kagome SnFe by Meep, on r2SCAN -> extinction ratio of the wire-grid polariser at a wavelength of 248 nm 35.8 dB, optical transmission through the wire-grid polarizer (WGP) at 248 nm 44 %
spinel MnLu2Se4 by Meep, on r2SCAN with the gap of HSE06 -> extinction ratio of the wire-grid polariser at a wavelength of 248 nm 31.5 dB, optical transmission through the wire-grid polarizer (WGP) at 248 nm 45 %
GaAg3Sc4 in Im-3m, gap: HSE06, wavelength: 248, period: 100, width: 30, height: 150 by an index that was given by hand (remark: with an index that was given by hand) -> extinction ratio of the wire-grid polariser at a wavelength of 248 nm 14.2 dB, optical transmission through the wire-grid polarizer (WGP) at 248 nm 41 %, index of refraction of the film at 248 nm 1.51, extinction coefficient k of the film at 248 nm 1.29
PbRhBa in Pnma by Meep, on r2SCAN+rVV10 -> extinction ratio of the wire-grid polariser at a wavelength of 248 nm 21.0 dB, optical transmission through the wire-grid polarizer (WGP) at 248 nm 44 %
ZnFeCrO4 in Imma by Meep, on r2SCAN+U with the gap of HSE06 -> extinction ratio of the wire-grid polariser at a wavelength of 248 nm 10.2 dB, optical transmission through the wire-grid polarizer (WGP) at 248 nm 70 %
Zn5Ni6Y3 in Immm by Meep, on r2SCAN -> extinction ratio of the wire-grid polariser at a wavelength of 248 nm 18.4 dB, optical transmission through the wire-grid polarizer (WGP) at 248 nm 42 %
FeTbO3 in R-3 by Meep, on r2SCAN+U with the gap of HSE06 -> extinction ratio of the wire-grid polariser at a wavelength of 248 nm 18.4 dB, optical transmission through the wire-grid polarizer (WGP) at 248 nm 55 %
Sr2FeTaO6 in P21/c by Meep, on r2SCAN with the gap of HSE06 -> extinction ratio of the wire-grid polariser at a wavelength of 248 nm 12.4 dB, optical transmission through the wire-grid polarizer (WGP) at 248 nm 64 %
Zn17Y2 in R-3m by Meep, on r2SCAN -> extinction ratio of the wire-grid polariser at a wavelength of 248 nm 22.3 dB, optical transmission through the wire-grid polarizer (WGP) at 248 nm 57 %
Sr4MnTi3O12 in R-3m by Meep, on r2SCAN+U with the gap of HSE06 -> extinction ratio of the wire-grid polariser at a wavelength of 248 nm 28.0 dB, optical transmission through the wire-grid polarizer (WGP) at 248 nm 46 %
Co9Ge4B2 in I-42m by Meep, on r2SCAN -> extinction ratio of the wire-grid polariser at a wavelength of 248 nm 40.2 dB, optical transmission through the wire-grid polarizer (WGP) at 248 nm 42 %
ordered SiTe0.5Se0.5 in R-3m by Meep, on r2SCAN -> extinction ratio of the wire-grid polariser at a wavelength of 248 nm 14.5 dB, optical transmission through the wire-grid polarizer (WGP) at 248 nm 44 %
Ga6Zr5Sc5 in Amm2, gap: HSE06, wavelength: 248, period: 100, width: 30, height: 150 by an index that was given by hand (remark: with an index that was given by hand) -> extinction ratio of the wire-grid polariser at a wavelength of 248 nm 24.9 dB, optical transmission through the wire-grid polarizer (WGP) at 248 nm 48 %, index of refraction of the film at 248 nm 1.60, extinction coefficient k of the film at 248 nm 2.46
Zr4AlSe8 in F-43m by Meep, on r2SCAN -> extinction ratio of the wire-grid polariser at a wavelength of 248 nm 44.7 dB, optical transmission through the wire-grid polarizer (WGP) at 248 nm 36 %
Cu4O3 in I41/amd by Meep, on r2SCAN with the gap of HSE06 -> extinction ratio of the wire-grid polariser at a wavelength of 248 nm 21.3 dB, optical transmission through the wire-grid polarizer (WGP) at 248 nm 52 %
Mn in Im-3m, gap: HSE06, wavelength: 248, period: 100, width: 30, height: 150 by Meep, on r2SCAN -> extinction ratio of the wire-grid polariser at a wavelength of 248 nm 29.6 dB, optical transmission through the wire-grid polarizer (WGP) at 248 nm 54 %
MoLa2LiO6 in P21/c by Meep, on r2SCAN+U with the gap of HSE06 -> extinction ratio of the wire-grid polariser at a wavelength of 248 nm 17.7 dB, optical transmission through the wire-grid polarizer (WGP) at 248 nm 56 %
GaCo4Mn2Ge in P4/mmm by Meep, on r2SCAN -> extinction ratio of the wire-grid polariser at a wavelength of 248 nm 26.5 dB, optical transmission through the wire-grid polarizer (WGP) at 248 nm 45 %
AlV6Ge in P4/mmm by Meep, on r2SCAN -> extinction ratio of the wire-grid polariser at a wavelength of 248 nm 26.9 dB, optical transmission through the wire-grid polarizer (WGP) at 248 nm 49 %
W2TiSi6 in C222 by Meep, on r2SCAN -> extinction ratio of the wire-grid polariser at a wavelength of 248 nm 40.0 dB, optical transmission through the wire-grid polarizer (WGP) at 248 nm 42 %
gamma-Ti3O5 by Meep, on r2SCAN -> extinction ratio of the wire-grid polariser at a wavelength of 248 nm 23.7 dB, optical transmission through the wire-grid polarizer (WGP) at 248 nm 49 %
GdPd2O4 in I41/a by Meep, on r2SCAN -> extinction ratio of the wire-grid polariser at a wavelength of 248 nm 17.5 dB, optical transmission through the wire-grid polarizer (WGP) at 248 nm 50 %
Sn6CsTe8 in P-3 by Meep, on r2SCAN+rVV10 -> extinction ratio of the wire-grid polariser at a wavelength of 248 nm 23.6 dB, optical transmission through the wire-grid polarizer (WGP) at 248 nm 51 %
tetragonal Fe2B by Meep, on r2SCAN -> extinction ratio of the wire-grid polariser at a wavelength of 248 nm 27.4 dB, optical transmission through the wire-grid polarizer (WGP) at 248 nm 45 %
α-CrSr2O4 in I4/mmm by Meep, on r2SCAN -> extinction ratio of the wire-grid polariser at a wavelength of 248 nm 9.6 dB, optical transmission through the wire-grid polarizer (WGP) at 248 nm 59 %
Ir6Sr5O18 in Im-3 by Meep, on r2SCAN -> extinction ratio of the wire-grid polariser at a wavelength of 248 nm 18.0 dB, optical transmission through the wire-grid polarizer (WGP) at 248 nm 54 %
Zr2Gd2O7 in Fd-3m by Meep, on r2SCAN with the gap of HSE06 -> extinction ratio of the wire-grid polariser at a wavelength of 248 nm 0.2 dB, optical transmission through the wire-grid polarizer (WGP) at 248 nm 99 %
Sn2Te3 in R-3m by Meep, on r2SCAN+rVV10 -> extinction ratio of the wire-grid polariser at a wavelength of 248 nm 19.4 dB, optical transmission through the wire-grid polarizer (WGP) at 248 nm 48 %
PdSr2Si3 in P6/mmm by Meep, on r2SCAN -> extinction ratio of the wire-grid polariser at a wavelength of 248 nm 21.5 dB, optical transmission through the wire-grid polarizer (WGP) at 248 nm 43 %
W2CuLi2O8 in P-1 by Meep, on r2SCAN+U with the gap of HSE06 -> extinction ratio of the wire-grid polariser at a wavelength of 248 nm 3.2 dB, optical transmission through the wire-grid polarizer (WGP) at 248 nm 89 %
Ag4Hg in I4/m by Meep, on r2SCAN -> extinction ratio of the wire-grid polariser at a wavelength of 248 nm 12.4 dB, optical transmission through the wire-grid polarizer (WGP) at 248 nm 37 %
Nb2Bi2SrO9 in Cmc21 by Meep, on r2SCAN with the gap of HSE06 -> extinction ratio of the wire-grid polariser at a wavelength of 248 nm 11.4 dB, optical transmission through the wire-grid polarizer (WGP) at 248 nm 57 %